First-principles data

| formula | symmetry | case | functional | remark | result |
|---|---|---|---|---|---|
| MgZnO2 | R-3m | -4.5% biaxial strain in the (0001) plane, other dimensions held | r²SCAN | - | ΔE vs. the undeformed cell 60.09 meV/atom; direction-averaged in-plane stress σip (positive for tension) -24.64 GPa |
| CsSrBr3 | Pnma | +2% biaxial strain in the (001) plane | PBE | - | ΔE vs. the undeformed cell 2.119 meV/atom; direction-averaged in-plane stress σip (positive for tension) 0.432 GPa |
| Ga4Te2SeS | P3m1 | +2.4% biaxial strain in the (0001) plane, other dimensions held | LDA | - | ΔE vs. the undeformed cell 10.16 meV/atom; direction-averaged in-plane stress σip (positive for tension) 2.505 GPa |
| CdZnTe2 | P3m1 | +3% biaxial strain in the (0001) plane, other dimensions held | bond-order (force field) | - | ΔE vs. the undeformed cell 17.77 meV/atom; direction-averaged in-plane stress σip (positive for tension) 2.858 GPa |
| NiSb2Te4 | - | sheet, +1% biaxial strain in its plane | PET-OMat-S (machine-learned potential) | - | ΔE vs. the undeformed cell 1.357 meV/atom; mean normal membrane stress (tension positive) 1.003 N/m |
| MoO3-II | P21/m | +1% uniaxial strain along [010], other dimensions held | LDA | - | ΔE vs. the undeformed cell 1.160 meV/atom; axial stress under uniaxial loading (tensile positive) 3.050 GPa |
| AuAgPb3 | C2 | -4.5% uniaxial strain along [001], other dimensions held | PET-MAD-S 1.6 (machine-learned potential) | - | ΔE vs. the undeformed cell 11.37 meV/atom; axial stress under uniaxial loading (tensile positive) -3.182 GPa |
| KMgH3 | Pm-3m | +0.75% biaxial strain in the (001) plane | PBE | - | ΔE vs. the undeformed cell 0.335 meV/atom; direction-averaged in-plane stress σip (positive for tension) 0.539 GPa |
| cubic BaTiO3 | Pm-3m | +4.5% uniaxial strain along [001] | PBEsol | - | ΔE vs. the undeformed cell 17.56 meV/atom; axial stress under uniaxial loading (tensile positive) 9.615 GPa |
| MnGeN2 | P3m1 | +1% biaxial strain in the (0001) plane | SevenNet-0 (machine-learned potential) | not the ground state | ΔE vs. the undeformed cell 1.011 meV/atom; direction-averaged in-plane stress σip (positive for tension) 1.350 GPa |
| TiTaW2Mo4 | P4/mmm | +2.25% biaxial strain in the (001) plane | PET-OMAD-S (machine-learned potential) | - | ΔE vs. the undeformed cell 18.81 meV/atom; direction-averaged in-plane stress σip (positive for tension) 8.489 GPa |
| MnNiF4 | Cmmm | +0.75% biaxial strain in the (100) plane | MACE-MPA-0 (machine-learned potential) | - | ΔE vs. the undeformed cell 1.119 meV/atom; direction-averaged in-plane stress σip (positive for tension) 1.842 GPa |
| Ga2AlP3 | P3m1 | +1.2% biaxial strain in the (0001) plane | GFN1-xTB (tight binding) | - | ΔE vs. the undeformed cell 2.854 meV/atom; direction-averaged in-plane stress σip (positive for tension) 1.716 GPa |
| SnSiO4 | Cmmm | +1.5% biaxial strain in the (001) plane | PBEsol | - | ΔE vs. the undeformed cell 5.181 meV/atom; direction-averaged in-plane stress σip (positive for tension) 5.795 GPa |
| Ge4S7Se | P3m1 | +3% biaxial strain in the (0001) plane, other dimensions held | MACE-MPA-0+D3(BJ) (machine-learned potential) | - | ΔE vs. the undeformed cell 20.82 meV/atom; direction-averaged in-plane stress σip (positive for tension) 5.072 GPa |
| NaLiCu2O4 | P-1 | +1.5% biaxial strain in the (010) plane | PBE | - | ΔE vs. the undeformed cell 1.440 meV/atom; direction-averaged in-plane stress σip (positive for tension) 1.628 GPa |
| HfTi8 | Amm2 | -1% biaxial strain in the (001) plane | PET-MAD-S 1.6 (machine-learned potential) | - | ΔE vs. the undeformed cell 2.302 meV/atom; direction-averaged in-plane stress σip (positive for tension) -2.109 GPa |
| V2O2ClBr | - | sheet, +2.4% biaxial strain in its plane | PBEsol | doubtful: it includes the strain energy of another functional's geometry | ΔE vs. the undeformed cell 12.55 meV/atom |
| RuPdGe2 | P21 | +2.4% biaxial strain in the (001) plane | PBE | - | ΔE vs. the undeformed cell 7.028 meV/atom; direction-averaged in-plane stress σip (positive for tension) 2.845 GPa |
| Ge2CO2 | I-4m2 | -3% biaxial strain in the (001) plane, other dimensions held | LDA | - | ΔE vs. the undeformed cell 25.37 meV/atom; direction-averaged in-plane stress σip (positive for tension) -12.75 GPa |
| MgZn5O6 | P3m1 | -1% biaxial strain in the (0001) plane | PBE | - | ΔE vs. the undeformed cell 1.739 meV/atom; direction-averaged in-plane stress σip (positive for tension) -2.139 GPa |
| Ba3Al3SiGe2 | R32 | +4.5% biaxial strain in the (0001) plane | PBE | doubtful | ΔE vs. the undeformed cell 35.75 meV/atom |
| Ag2PdSn | Pm | +1.6% uniaxial strain along [100] | MACE-MPA-0 (machine-learned potential) | - | ΔE vs. the undeformed cell 0.724 meV/atom; axial stress under uniaxial loading (tensile positive) 0.775 GPa |
| CdZnO2 | Cm | -1.5% biaxial strain in the (001) plane | MACE-MPA-0 (machine-learned potential) | - | ΔE vs. the undeformed cell 2.403 meV/atom; direction-averaged in-plane stress σip (positive for tension) -1.783 GPa |